Relaxed structures from a DFT study of Si on Ga's site at the perfect screw dislocation in GaAs (F-43m)

They can include metastable forms and reference structures, such as a clean host or a free molecule. Learned potentials proposed many of the starting structures, and made any amorphous part.

The defect in the dipole's cell (As288Ga287Si, charge -1), relaxed in r2SCAN:
576
Lattice="21.2493 -19.6576 2.0034 20.655 19.6576 -2.0062 0 0 16.0337" pbc="T T T"
Ga 30.108 10.227 -0.965
As 13.843 9.351 -0.761
As 27.779 9.453 -0.753
Ga 13.84 6.897 -0.686
As 25.47 6.175 -0.56
Ga 16.158 10.18 -0.602
Ga 23.126 10.26 -0.567
As 16.157 12.633 -0.567
Ga 25.431 13.56 -0.591
As 18.512 6.121 -0.51
Ga 20.823 6.963 -0.49
As 20.813 9.418 -0.531
As 23.117 12.717 -0.506
Ga 18.464 13.476 -0.473
Ga 18.542 3.669 -0.367
As 18.442 15.929 -0.326
Ga 20.738 16.785 -0.292
Ga 40.714 0.398 0.025
As 20.654 19.234 -0.027
Ga 33.742 0.306 0.077
Ga 5.785 0.485 0.114
As 25.726 -3.633 0.373
Ga 14.123 -2.957 0.38
As 5.686 2.925 0.385
Ga 28.059 -2.81 0.461
Si 30.009 0.563 0.491
Ga 35.987 3.618 0.461
Ga 8.002 3.7 0.617
As 11.854 -3.884 0.694
As 33.695 2.753 0.682
As 8.009 6.166 0.727
As 30.416 -6.925 0.815
Ga 11.811 -6.3 0.776
Ga 31.29 6.945 0.917
As 10.338 9.406 0.968
As 31.292 9.407 0.99
As 9.46 -6.973 1.124
Ga 10.33 6.946 1.054
Ga 32.729 -6.122 1.181
As 32.713 -3.647 1.234
As 28.938 6.264 1.231
Ga 12.671 10.178 1.199
As 12.727 2.784 1.325
Ga 26.616 10.281 1.29
Ga 28.928 3.847 1.359
As 15.02 6.087 1.363
Ga 24.303 6.996 1.449
As 17.329 9.375 1.419
As 24.297 9.453 1.422
As 26.617 12.743 1.364
Ga 14.99 13.442 1.429
Ga 7.041 -2.767 1.53
Ga 15.032 3.632 1.512
As 21.991 6.154 1.523
Ga 17.334 6.92 1.471
Ga 19.64 10.215 1.474
As 19.631 12.669 1.524
Ga 21.938 13.514 1.523
As 4.74 -3.638 1.586
Ga 35.04 -2.93 1.591
As 26.649 2.912 1.6
As 10.712 -0.568 1.659
As 19.71 2.849 1.674
Ga 22.013 3.699 1.66
As 21.904 15.967 1.681
Ga 12.946 0.369 1.913
Ga 26.618 0.444 1.902
As 17.502 -0.454 2.015
As 34.98 -0.491 2.007
As 24.35 -0.396 1.97
Ga 2.276 0.438 2.007
Ga 19.796 0.401 1.956
Ga 37.268 0.374 2.044
As 6.956 -0.332 2.096
As 20.001 -16.808 2.3
Ga 22.303 -15.954 2.311
As 22.203 -3.69 2.277
Ga 17.572 -2.906 2.267
Ga 24.508 -2.837 2.311
As 22.283 -13.499 2.446
As 19.927 -6.986 2.438
Ga 22.238 -6.142 2.437
As 15.271 -3.754 2.401
As 37.184 2.817 2.41
Ga 4.531 3.732 2.407
Ga 17.628 -12.74 2.5
Ga 24.594 -12.659 2.515
As 17.623 -10.282 2.547
As 24.596 -10.2 2.542
Ga 19.936 -9.442 2.491
Ga 15.28 -6.208 2.539
As 15.316 -13.576 2.609
As 26.917 -6.897 2.593
As 29.281 -3.618 2.597
Ga 10.612 -2.914 2.613
Ga 26.91 -9.353 2.669
As 9.174 3.013 2.719
Ga 12.966 -9.482 2.765
As 12.97 -7.03 2.776
Ga 29.252 -6.09 2.764
Ga 32.496 3.667 2.774
As 32.478 6.125 2.862
Ga 29.951 0.686 3.008
Ga 30.113 10.249 3.046
Ga 9.074 0.608 3.067
As 11.524 6.107 3.127
As 33.927 -7.032 3.181
Ga 8.29 -6.1 3.191
Ga 11.524 3.642 3.224
As 13.841 9.364 3.249
Ga 31.597 -2.901 3.294
As 30.135 3.077 3.311
Ga 13.846 6.91 3.326
Ga 27.771 7.032 3.281
As 27.779 9.482 3.273
As 8.315 -3.628 3.365
Ga 16.159 10.182 3.408
Ga 23.123 10.253 3.443
As 16.156 12.635 3.444
Ga 25.428 13.549 3.411
As 18.505 6.111 3.5
As 25.462 6.193 3.452
Ga 20.817 6.956 3.519
As 20.81 9.411 3.478
As 23.115 12.708 3.502
Ga 18.464 13.477 3.538
As 36.235 -3.765 3.57
As 16.217 2.811 3.58
Ga 18.53 3.655 3.645
Ga 25.471 3.738 3.581
Ga 38.531 -2.911 3.702
Ga 3.546 -2.833 3.651
As 23.172 2.89 3.687
As 18.44 15.93 3.688
Ga 20.735 16.787 3.722
As 27.87 -0.332 3.905
As 38.484 -0.461 3.982
As 3.385 -0.394 3.994
As 20.952 -0.425 3.983
Ga 16.265 0.372 3.96
Ga 23.226 0.44 3.95
Ga 40.764 0.399 4.023
As 20.651 19.235 4.011
As 13.937 -0.482 4.066
Ga 5.652 0.44 4.077
Ga 33.916 0.37 4.089
As 23.477 -16.77 4.291
Ga 18.832 -15.997 4.343
As 18.737 -3.727 4.286
Ga 21.037 -2.874 4.251
As 31.669 -0.559 4.267
Ga 18.763 -6.181 4.436
As 25.695 -3.636 4.378
Ga 14.08 -2.927 4.387
Ga 28.005 -2.776 4.441
As 5.707 2.908 4.396
As 18.805 -13.54 4.482
As 25.761 -13.472 4.526
Ga 21.115 -12.696 4.461
As 21.107 -10.239 4.498
Ga 23.422 -9.398 4.53
As 16.455 -7.02 4.529
As 23.414 -6.94 4.467
Ga 35.991 3.631 4.475
Ga 16.46 -9.474 4.569
Ga 25.73 -6.095 4.553
Ga 14.15 -12.755 4.657
Ga 28.075 -12.651 4.693
As 14.148 -10.304 4.721
As 28.078 -10.199 4.696
As 11.746 -3.662 4.68
As 33.686 2.788 4.67
Ga 7.995 3.834 4.677
As 30.417 -6.967 4.833
Ga 11.761 -6.147 4.776
As 7.986 6.255 4.751
Ga 30.407 -9.42 4.922
Ga 31.28 6.953 4.927
As 10.341 9.409 4.98
As 31.288 9.412 4.997
As 9.453 -6.944 5.14
Ga 10.334 6.955 5.061
Ga 32.77 -6.29 5.175
As 32.811 -3.871 5.226
As 28.945 6.211 5.249
Ga 12.674 10.167 5.229
Ga 26.603 10.296 5.307
As 12.721 2.736 5.366
Ga 28.933 3.761 5.369
As 15.013 6.074 5.377
As 17.326 9.371 5.43
As 24.292 9.453 5.435
As 26.601 12.746 5.381
Ga 14.989 13.438 5.444
Ga 7.06 -2.809 5.506
Ga 15.03 3.61 5.534
As 21.986 6.156 5.534
Ga 17.33 6.913 5.483
Ga 24.295 6.997 5.465
Ga 19.641 10.213 5.484
As 19.634 12.67 5.534
Ga 21.944 13.517 5.532
As 4.747 -3.655 5.588
Ga 35.082 -2.962 5.586
As 26.631 2.931 5.592
Ga 9.039 0.557 5.675
As 19.707 2.849 5.684
Ga 22.008 3.702 5.672
As 21.914 15.972 5.689
Ga 19.778 0.4 5.939
Ga 26.682 0.483 5.863
As 17.497 -0.461 5.965
As 35.128 -0.516 5.971
As 6.83 -0.387 6.029
As 24.393 -0.381 5.974
Ga 37.373 0.366 6.037
Ga 12.853 0.33 6.131
Ga 2.284 0.436 6.06
As 20.012 -16.81 6.31
Ga 22.31 -15.961 6.319
As 22.203 -3.685 6.292
Ga 17.563 -2.909 6.264
Ga 24.505 -2.825 6.325
Ga 22.238 -6.14 6.449
As 15.263 -3.76 6.383
As 37.193 2.804 6.409
Ga 4.528 3.729 6.392
As 22.287 -13.505 6.455
Ga 17.631 -12.735 6.512
Ga 24.597 -12.663 6.526
As 24.589 -10.209 6.55
Ga 19.937 -9.439 6.504
As 19.927 -6.983 6.452
Ga 15.279 -6.213 6.535
As 15.318 -13.567 6.626
As 17.624 -10.278 6.561
As 26.9 -6.93 6.595
As 29.22 -3.658 6.564
Ga 12.963 -9.478 6.742
Ga 26.908 -9.386 6.672
As 12.961 -7.024 6.725
As 9.169 2.872 6.653
Ga 29.224 -6.116 6.762
Ga 10.612 -3.013 6.828
Ga 32.434 3.641 6.799
As 31.617 -0.576 6.855
As 32.459 6.108 6.866
Ga 31.565 -3.012 7.101
As 10.697 -0.588 7.083
As 11.507 6.106 7.134
Ga 30.108 10.239 7.058
As 33.929 -7.05 7.229
Ga 8.27 -6.106 7.215
Ga 11.479 3.644 7.201
As 30.103 2.922 7.31
Ga 13.839 6.897 7.338
Ga 27.765 7.038 7.27
As 13.84 9.351 7.268
As 27.774 9.48 7.274
As 8.274 -3.648 7.406
Ga 16.156 10.18 7.418
Ga 25.433 13.557 7.433
As 18.514 6.121 7.513
As 25.463 6.187 7.46
Ga 20.825 6.963 7.533
As 20.814 9.418 7.491
Ga 23.127 10.261 7.456
As 16.152 12.633 7.458
As 23.117 12.717 7.516
Ga 18.461 13.475 7.546
As 36.231 -3.77 7.595
As 16.243 2.816 7.6
Ga 25.48 3.731 7.606
Ga 38.523 -2.915 7.716
Ga 3.561 -2.827 7.657
As 23.174 2.888 7.695
Ga 18.543 3.669 7.658
As 18.436 15.927 7.699
Ga 20.733 16.782 7.729
As 27.735 -0.405 7.918
Ga 33.778 0.305 7.889
Ga 23.212 0.437 7.941
As 38.454 -0.471 8.031
As 3.485 -0.384 8.017
As 20.922 -0.422 7.987
Ga 16.433 0.38 7.97
As 20.647 19.231 8.005
As 14.19 -0.503 8.056
Ga 40.728 0.395 8.051
Ga 5.787 0.483 8.136
Ga 29.926 0.6 8.173
As 23.474 -16.77 8.308
As 18.723 -3.722 8.294
Ga 21.025 -2.871 8.26
Ga 18.835 -15.996 8.351
Ga 18.753 -6.178 8.446
As 25.686 -3.662 8.38
Ga 14.126 -2.954 8.399
As 5.687 2.924 8.405
As 18.807 -13.542 8.49
As 25.762 -13.474 8.539
Ga 21.115 -12.701 8.467
As 21.106 -10.246 8.506
Ga 23.418 -9.406 8.54
As 16.441 -7.016 8.54
As 23.407 -6.952 8.476
Ga 28.001 -2.826 8.465
Ga 35.964 3.593 8.467
Ga 16.447 -9.474 8.579
Ga 25.721 -6.114 8.559
As 33.655 2.723 8.643
Ga 8.002 3.7 8.636
Ga 14.13 -12.749 8.667
Ga 28.069 -12.632 8.738
As 14.126 -10.284 8.729
As 28.074 -10.186 8.722
As 11.856 -3.88 8.713
As 8.009 6.166 8.747
As 30.403 -6.958 8.834
Ga 11.814 -6.295 8.795
Ga 30.408 -9.414 8.933
Ga 31.289 6.951 8.939
As 10.335 9.41 8.991
As 31.293 9.411 9.01
As 9.462 -6.964 9.144
Ga 10.329 6.95 9.074
Ga 32.726 -6.189 9.166
As 32.735 -3.74 9.182
As 28.941 6.256 9.243
Ga 12.662 10.2 9.224
As 12.727 2.786 9.345
Ga 28.955 3.833 9.326
Ga 26.619 10.277 9.327
As 15.018 6.093 9.387
As 17.325 9.378 9.441
As 24.299 9.454 9.445
As 26.619 12.74 9.392
Ga 14.972 13.461 9.443
Ga 15.031 3.635 9.535
As 21.995 6.153 9.546
Ga 17.334 6.923 9.491
Ga 24.306 6.998 9.474
Ga 19.638 10.217 9.494
As 19.626 12.671 9.545
Ga 21.934 13.514 9.544
As 4.742 -3.641 9.609
Ga 35.034 -2.932 9.579
Ga 7.042 -2.768 9.55
As 26.665 2.901 9.588
As 10.713 -0.567 9.678
As 19.716 2.849 9.699
Ga 22.02 3.697 9.687
As 21.899 15.966 9.703
As 34.877 -0.502 9.947
Ga 12.947 0.371 9.933
Ga 26.611 0.428 9.903
As 17.508 -0.454 10.042
As 24.338 -0.4 9.986
Ga 2.27 0.436 10.033
Ga 19.803 0.401 9.991
Ga 37.192 0.351 10.028
As 6.958 -0.332 10.117
As 20.001 -16.812 10.324
Ga 22.302 -15.957 10.333
As 22.199 -3.694 10.295
Ga 17.575 -2.905 10.29
Ga 24.503 -2.84 10.33
As 15.273 -3.753 10.421
As 37.148 2.795 10.423
Ga 4.53 3.733 10.427
As 22.279 -13.503 10.466
Ga 17.619 -12.752 10.517
Ga 24.59 -12.665 10.534
Ga 19.931 -9.449 10.51
As 19.922 -6.992 10.456
Ga 22.233 -6.146 10.456
As 15.304 -13.594 10.62
As 17.618 -10.291 10.564
As 24.589 -10.208 10.56
As 26.904 -6.914 10.605
Ga 15.282 -6.207 10.558
As 29.26 -3.645 10.56
Ga 10.613 -2.913 10.633
Ga 26.901 -9.363 10.686
Ga 30.136 0.567 10.67
As 9.175 3.015 10.738
Ga 12.967 -9.48 10.785
As 12.971 -7.029 10.795
Ga 29.23 -6.094 10.771
Ga 32.469 3.624 10.79
As 32.477 6.093 10.868
Ga 31.591 -2.859 11.133
Ga 9.076 0.61 11.086
As 11.523 6.114 11.147
Ga 30.115 10.238 11.069
As 33.904 -7.006 11.216
Ga 8.291 -6.1 11.214
As 30.137 2.949 11.248
Ga 11.523 3.647 11.243
Ga 13.841 6.926 11.346
Ga 27.795 6.985 11.314
As 13.832 9.386 11.274
As 27.789 9.449 11.301
As 8.317 -3.629 11.385
Ga 16.152 10.197 11.425
Ga 25.427 13.549 11.432
As 18.506 6.111 11.518
As 25.473 6.182 11.47
Ga 20.818 6.956 11.537
As 20.809 9.412 11.496
Ga 23.122 10.252 11.463
As 16.142 12.65 11.46
As 23.114 12.708 11.52
As 36.201 -3.747 11.591
As 16.219 2.81 11.598
Ga 25.503 3.727 11.578
Ga 18.452 13.487 11.554
Ga 38.5 -2.906 11.717
Ga 3.542 -2.834 11.671
As 23.198 2.883 11.708
Ga 18.532 3.656 11.665
As 18.421 15.94 11.704
Ga 20.72 16.79 11.738
As 27.976 -0.311 11.831
As 38.411 -0.458 11.993
As 3.385 -0.394 12.014
As 20.98 -0.424 12.017
Ga 16.266 0.371 11.982
Ga 23.268 0.433 11.988
Ga 40.709 0.394 12.037
As 20.629 19.239 12.017
As 31.512 -0.691 12.117
As 13.937 -0.484 12.085
Ga 33.726 0.25 12.081
Ga 5.651 0.441 12.096
As 23.476 -16.772 12.312
As 18.744 -3.728 12.307
Ga 21.047 -2.874 12.274
Ga 18.803 -16.01 12.358
As 25.72 -3.631 12.383
Ga 14.08 -2.928 12.406
Ga 28.033 -2.738 12.412
As 5.709 2.91 12.413
As 18.792 -13.551 12.5
As 25.761 -13.471 12.544
Ga 21.105 -12.702 12.479
As 21.103 -10.244 12.516
Ga 23.419 -9.398 12.547
As 16.455 -7.025 12.547
As 23.416 -6.94 12.484
Ga 18.764 -6.183 12.456
Ga 35.94 3.594 12.496
Ga 16.456 -9.481 12.587
Ga 25.734 -6.088 12.565
Ga 14.142 -12.772 12.673
Ga 28.075 -12.644 12.712
As 14.146 -10.317 12.738
As 28.08 -10.191 12.714
As 11.746 -3.665 12.698
As 33.642 2.712 12.679
Ga 7.996 3.839 12.695
As 30.416 -6.94 12.845
Ga 11.761 -6.152 12.796
As 7.988 6.261 12.769
Ga 30.405 -9.394 12.94
Ga 31.289 6.913 12.943
As 10.34 9.427 12.996
As 31.289 9.381 13.015
Ga 10.334 6.969 13.078
As 9.453 -6.952 13.161
Ga 32.753 -6.193 13.209
As 32.747 -3.771 13.228
As 28.98 6.102 13.274
Ga 12.664 10.208 13.252
Ga 26.607 10.284 13.321
As 12.72 2.735 13.381
Ga 28.988 3.606 13.379
As 15.012 6.075 13.388
As 17.324 9.375 13.441
As 26.602 12.738 13.397
Ga 7.06 -2.809 13.523
Ga 15.028 3.611 13.548
As 21.989 6.153 13.549
Ga 17.328 6.918 13.496
Ga 24.301 6.987 13.479
As 24.295 9.445 13.45
Ga 19.638 10.217 13.498
As 19.63 12.674 13.545
Ga 14.98 13.459 13.465
Ga 21.941 13.52 13.546
As 4.747 -3.655 13.607
Ga 35.028 -2.932 13.612
As 26.651 2.913 13.607
Ga 9.039 0.558 13.691
As 19.715 2.848 13.699
Ga 22.02 3.7 13.683
As 21.911 15.975 13.7
Ga 26.818 0.476 13.828
As 17.503 -0.464 13.983
As 35.002 -0.497 14.028
As 6.832 -0.388 14.045
As 24.494 -0.38 14.007
Ga 19.787 0.397 13.958
Ga 12.849 0.329 14.146
Ga 37.268 0.347 14.058
Ga 2.269 0.439 14.071
As 19.993 -16.813 14.325
Ga 22.297 -15.963 14.333
As 22.226 -3.68 14.311
Ga 17.564 -2.912 14.281
Ga 24.539 -2.826 14.336
As 15.264 -3.765 14.4
As 37.171 2.797 14.427
Ga 4.527 3.732 14.406
As 22.284 -13.505 14.471
Ga 17.614 -12.75 14.531
Ga 24.596 -12.658 14.542
Ga 19.934 -9.442 14.522
As 19.932 -6.984 14.47
Ga 22.246 -6.137 14.466
As 15.301 -13.595 14.642
As 17.62 -10.288 14.578
As 24.595 -10.202 14.566
As 26.917 -6.907 14.609
Ga 15.277 -6.22 14.552
As 29.252 -3.6 14.568
Ga 26.914 -9.367 14.688
As 12.96 -7.035 14.742
As 9.17 2.873 14.668
Ga 12.959 -9.493 14.759
Ga 29.239 -6.061 14.773
Ga 10.61 -3.016 14.844
Ga 32.454 3.56 14.833
As 32.446 6.052 14.89
As 10.695 -0.589 15.099
As 11.508 6.107 15.147
Ga 8.269 -6.11 15.231
Ga 31.566 -2.822 15.156
As 31.628 -0.373 15.166
Ga 11.479 3.645 15.216
As 33.911 -6.998 15.258
Ga 27.781 7.001 15.266
As 8.273 -3.652 15.422
As 30.106 2.805 15.475
As 36.21 -3.751 15.613
As 16.242 2.814 15.61
Ga 25.491 3.719 15.621
Ga 38.505 -2.907 15.739
Ga 3.558 -2.824 15.67
As 23.182 2.885 15.708
Ga 23.247 0.433 15.944
As 38.432 -0.459 16.034
As 3.482 -0.38 16.024
As 20.945 -0.421 15.998
As 27.877 -0.355 16.002
Ga 16.427 0.378 15.979
As 14.186 -0.506 16.069
As 23.47 -16.767 16.32
As 18.728 -3.723 16.309
Ga 21.033 -2.87 16.272
Ga 18.814 -16.002 16.365
As 18.803 -13.544 16.506
Ga 21.113 -12.699 16.483
As 21.111 -10.241 16.522
As 23.424 -6.938 16.494
Ga 18.753 -6.18 16.461
As 25.765 -13.468 16.554
Ga 16.441 -9.483 16.595
Ga 23.426 -9.396 16.555
As 16.44 -7.022 16.556
Ga 25.742 -6.093 16.573
Ga 14.117 -12.776 16.686
As 14.119 -10.304 16.746
As 28.081 -10.172 16.738
Ga 28.072 -12.622 16.754
Ga 30.413 -9.389 16.949
